Simulation summary

compound; symmetry; system; theory; remark; result
Pt5TlSi; P4/mmm; r2SCAN structure; PBEsol + Boltzmann transport with a constant mean free path; the same calculation in r2SCAN missed its lab check; "ordinary R_H at 295 K (H ∥ a, low-field limit, negative if electron-like) 6.57 ×10⁻¹⁰ m³/C; R_H (ordinary, B → 0, B ∥ c, T = 295 K, negative if electron-like) 2.53 ×10⁻¹⁰ m³/C; ordinary R_H at 295 K (low-field limit, directional average, negative if electron-like) 5.22 ×10⁻¹⁰ m³/C"
neutral hydrolysis of the P–O bond in PO(OH)2-OPO(OH)2 (a cluster model of phosphosilicate glass) in aqueous solution; -; 3 further explicit waters, in pure water, direct path with no adduct; PBE0-D3(BJ)/SMD//B3LYP-D4; this method missed its lab check; "G(reactant complex) − G(separated reactants) at 25 °C -51.1 kJ/mol; Gibbs free energy of the transition state (P–O formation, P–O cleavage and 3 H transfers) relative to the separated reactants at 25 °C 56.7 kJ/mol; ΔG_PC relative to isolated reactants (T = 25 °C) -76.5 kJ/mol"
rutile TiO2 supercell (8 formula units) with 1 Al and 1 Ta substituting for Ti atoms; -; lowest arrangement found, (110) film at -2% biaxial strain, space group Cm, the ideal rutile cell's axes a ≤ b; DFT-PBEsol; "not checked against measurements; for one orientation of the dopants"; "unit-cell edge length a 4.575 Å; b 4.575 Å; c 2.890 Å; volume per formula unit 30.24 Å3; largest cell-angle deviation Δθ_max from 90° 1.6 degrees"
monoclinic ZrO2; -; iron substituting for zirconium, charge -1, spin 5/2, about C1 symmetry, nucleus: O with 2 Zr at 2.03 to 2.04 Å and 1 Fe at 2.05 Å, 2.05 Å from the atom with the most spin; PBEsol on HSE06 geometries; -; "¹⁷O isotropic hyperfine coupling constant -10.7 MHz; ¹⁷O anisotropic HFCC A_aniso (A∥ = A_iso + 2A_aniso) -3.51 MHz; quadrupolar coupling constant χ of oxygen-17 -1.18 MHz; ∫(ρ↑ − ρ↓) dV over the atom's Voronoi cell 0.144 electrons"
B20 CoSi(001) / 4 atomic planes of hcp Ru(0001) / B20 CoSi(001) junction; -; listed from the bottom up, matched at 5:15:5 surface cells, strained by up to 1.7%, each crystal's close-packed rows turned from the last one's by 3° then 3°; LDA + Landauer transport; "the same calculation in r2SCAN missed its lab check on sharp joins of pure metals; an idealized interface; sensitive to the cell, as the crystal has few channels; its magnetic state is unsure"; "specific resistance, ↑ spin channel only 58.3 fΩ m²; spin-down resistance-area product 58.2 fΩ m²"
In_5 adsorbed on the (2×2) O(hcp)/Ru(0001) surface at 0.25 ML O coverage; -; lowest form found, unreacted with the surface; r2SCAN+rVV10; "this method missed its lab check; the slab's magnetism may be an artefact"; "−E_form per atom of the adsorbed cluster, relative to isolated adatoms (positive = stable) 0.09 eV; adatom detachment energy (one atom, final state an isolated adatom) 0.11 eV; binding energy per atom relative to free atoms (positive = bound) 3.23 eV; energy cost of dividing into two surface-bound clusters with 3 and 2 atoms -0.01 eV"
tetragonal (P42/nmc) HfO2 with Sc on 3.12% of the cation sites and Ta on 3.12% of the cation sites; -; stress-free, one quasi-random Hf30ScTaO64 cell; r2SCAN+rVV10; this method missed its lab check; energy relative to the polar orthorhombic Pca2_1 phase 78.4 meV per formula unit
amorphous In-Zn oxide (In:Zn = 1:3); -; "Zn atom (bonded to 4 O; 3.16 Å from the defect) at an O vacancy (charge +2; the missing O was bonded to 2 In and 2 Zn; nearest metals In at 2.1 Å, Zn at 2.6 Å, Zn at 2.6 Å, In at 2.7 Å and Zn at 3.2 Å)"; DFT-r2SCAN; "such values missed their lab check; a learned potential made the glass; includes a lasting rearrangement of the glass; the sign means little, as η is near 1"; "⁶⁷Zn NMR quadrupolar coupling parameter C_Q 15.3 MHz; electric-field-gradient (EFG) asymmetry η 0.94"